Computed values

- wurtzite LiCl: the relaxation of a second structure type (r²SCAN+rVV10) DFT bandgap shift ΔEg on going to the rocksalt phase 0.69 eV, relative volume change on going to the rocksalt phase -18.3 %